Calculated properties

hydroxylated (-111) face of monoclinic-phase HfO2 bearing 2.3 terminal and 2.3 bridging OH groups per square nanometer, surface Hf atom (bonded to 6 O; 2.1 Å below the adsorbate-free surface's top heavy atom) beside reacted Ta(NtBu)(NEt2)3 (turned into C16H40N4Ta (with H from the slab, on O)), coverage 0.57 × 10¹⁴ cm⁻²; PBEsol ΔSCF on r²SCAN+rVV10 geometries (remark: its lab check passed, but had no case like this; other products may be lower; less sure, as electrons probably drifted into a level that the hole pulls down; less sure for a transition metal in a compound); Hf 4f7/2 chemical shift referenced to the substrate's own Hf 4f7/2 line: 0.08 eV
reaction Rh(CH2CHCHCH2)(Cp)* → Rh(Cp)* + CH2CHCHCH2* on Rh(211) precovered with 1.7 (Cp) per nm², surface cell area 1.78 nm²; r²SCAN+rVV10//rev-vdW-DF2 (remark: the same calculation in rev-vdW-DF2 missed its lab check on clean surfaces' barriers; the layer rearranges into a higher form than its reference, and a lower one may exist; the search may have missed a lower arrangement of the layer; the slab's lower magnetic state isn't used); activation energy (E_a) relative to the adsorbed reactant state: 0.36 eV; transition-state level on the energy profile, with the gas-phase reactant as zero: -2.97 eV; change in transition-state energy from the clean surface, with both energies relative to the gas: 1.33 eV
single-layer WSe2, one impact of a neutral 15 eV Ar atom, normal incidence, impact parameter 0.51 Å to a topmost Se and 1.48 Å to W at 1.7 Å below the top, T = 0 K, at maximum force on the projectile; PBEsol on r²SCAN geometries (remark: not checked against measurements; one trajectory, not a mean); system potential energy measured from that of the unperturbed target and the free projectile: 9.08 eV
Si2CN4 (space group Aea2), Re on C's site; G0W0 from r²SCAN + r²SCAN relaxation energies (remark: spin-orbit coupling matters here, and is left out; less sure for a partly filled d or f shell; the host's gap may be too narrow; not converged with the cell's size; not checked against measurements); ε(2+/+) − E_v: 1.35 eV; ε(+/0) − E_v: 2.74 eV; ε(0/-) − E_v: 3.29 eV
Cu (space group Fm-3m, no. 225), tungsten atoms randomly occupying copper lattice sites, N_defects/N_sites = 2.9/100; PBEsol; d_min(W–W): 2.43 Å; minimum W–Cu nearest-neighbor distance: 2.52 Å; d_min(Cu–Cu): 2.44 Å
low quartz (SiO2), Mg at the Si position paired with interstitial Cu, charge +2, spin 3/2, about C1 symmetry, nucleus: Si with 4 O at 1.59 to 1.68 Å, 1.68 Å from the atom with the most spin; DD-PBE0 on HSE06 geometries; integrated spin magnetization in the atom's Voronoi volume: -0.011 electrons
amorphous In-Ga-Zn oxide (In:Ga:Zn = 10:1:1), In atom (with a share of the trapped electrons; neighbours O at 2.16, 2.22, 2.26 and 2.28 Å; nearest metal In at 2.87 Å; 1.91 Å from the defect) at an O vacancy with one H 2.3 Å away (charge -1; as H on metal; the missing O was bonded to 3 In; the metals nearest to the vacant site are In at 1.5 Å, In at 1.9 Å, In at 2.3 Å, In at 3.1 Å and In at 3.5 Å); r2SCAN (remark: not checked against measurements; a learned potential made the glass; it may ionize in a larger cell; metals trap two of the electrons, and in HSE06 such forms are almost never as stable as charge +1; without the cell's charged background, about 0.2 eV higher per unit of positive charge; with the core hole its sign may differ); initial-state chemical shift of the In 1s binding energy from its mean in the defect-free film: 0.34 eV; initial-state In 1s core-level shift (CLS) from the same atom's binding energy in the pristine structure: 0.40 eV
cluster of 6 Mn atoms on Mo(110), no chemical reaction with the support; RPBE (remark: the same calculation in r2SCAN+rVV10 missed its lab check); heaped or upright minus flat-lying energy difference: 1.10 eV